DFT results

trigonal Pd2Al3 [#164] (D513 structure, in tension along [2-1-10], other stresses relaxed) was studied in DFT-r2SCAN, where its distance between the Pd-Al neighbours that the load stretches most (at 0% tensile strain) equals 2.565 Å, its distance between the Pd-Al neighbours that the load stretches most (at 1% tensile strain) equals 2.579 Å, its distance between the Pd-Al neighbours that the load stretches most (at 2.5% tensile strain) equals 2.601 Å, its distance between the Pd-Al neighbours that the load stretches most (at 5% tensile strain) equals 2.641 Å, its distance between the Pd-Al neighbours that the load stretches most (at 7.5% tensile strain) equals 2.681 Å and its distance between the Pd-Al neighbours that the load stretches most (at 10% tensile strain) equals 2.723 Å.